Simulation summary

We ran evGW0 on CaLaMgTaO6 (R3) and found that its calculated VBM–CBM gap is 7.36 eV. When CaSc5Ni3P3S3 (Cmc2_1) is calculated with DFT (r2SCAN), the net spin moment is 0.00 Bohr magnetons per atom. We ran r2SCAN+rVV10 on SrSn2 (P-3m1) and found that its net spin moment is 0.00 Bohr magnetons per atom. We ran r2SCAN+rVV10 on YCu3Sb3 (P4/nmm) and found that its theoretical density is 7.52 g cm⁻³, its E_compound − E_competing phases is 140 meV/atom, its atomisation energy per atom is 3.86 eV atom⁻¹ and its total DOS at the Fermi energy is 0.30 per eV per atom. We ran DFT (r2SCAN) on Fe6CoPt (P4/mmm) and found that its formation energy is -0.16 eV atom⁻¹. When Al2RuO5 (C2/c) is calculated with r2SCAN+U, the formation energy is -2.51 eV atom⁻¹. When CrRh3O6 (Pc) is calculated with r2SCAN+U, the calculated minimum direct band gap is 1.36 eV. We ran DFT (r2SCAN) on Sc2BiTe (P6_3/mmc) and found that its shear elastic modulus is 38 GPa and its elastic modulus (E) is 95 GPa. We ran r2SCAN+rVV10 on LaCr2As2 (I4/mmm) and found that its average volume per atom is 19.8 Å^3/atom. We ran DFT (r2SCAN) on MnFeN2 (P-4m2) and found that its largest atomic magnetic moment is 3.21 Bohr magnetons, its volume magnetization μ_0M is 0.27 T and its magnitude of the spin polarization at the Fermi level is 86 %. We ran hybrid DFT (HSE06) on RaI2 (Fm-3m) and found that its calculated VBM–CBM gap is 4.59 eV. We ran DFT (r2SCAN) on BaMgSn2Se6 (I4/mcm) and found that its average volume per atom is 32.8 Å^3/atom. We ran r2SCAN+rVV10 on MgNiFeSnSe4 (Pmma) and found that its average volume per atom is 21.7 Å^3/atom. When HgZn2O3 (Pmn2_1) is calculated with r2SCAN+rVV10, the formation energy is -1.14 eV atom⁻¹. We ran r2SCAN+rVV10 on ZnGe2P2 (P-4) and found that its calculated VBM–CBM gap is 1.04 eV. We ran r2SCAN+U on Be4Al5V3O16 (P2_1/m) and found that its largest atomic magnetic moment is 1.55 Bohr magnetons, its volume magnetization μ_0M is 0.00 T and its energy gain of the FM state over the most stable alternative spin configuration is -2 meV per magnetic atom. We ran r2SCAN+rVV10 on Hg3AsSe4Br (P6_3mc) and found that its bulk elastic modulus is 31 GPa. When Li6MgSe4 (P-42m) is calculated with DFT (r2SCAN), the formation energy is -1.40 eV atom⁻¹. We ran r2SCAN+rVV10 on (NO2)Cu2F5(010) (C2/c) and found that its surface energy σ is 0.74 J m⁻². When Ca3TiO5 (Pnma) is calculated with DFT (r2SCAN), the formation energy is -3.31 eV atom⁻¹. We ran r2SCAN+U on Cu2FeF6 (P2_1/c) and found that its theoretical density is 4.70 g cm⁻³ and its E_compound − E_competing phases is 20 meV/atom. When KCN (P6_3mc) is calculated with DFT (r2SCAN), the average volume per atom is 30.9 Å^3/atom. We ran r2SCAN+rVV10 on Mg5Te4S (P2_1) and found that its net spin moment is 0.00 Bohr magnetons per atom. We ran r2SCAN+rVV10 on PbSn3S4 (R3) (spin polarization neglected) and found that its average volume per atom is 26.1 Å^3/atom.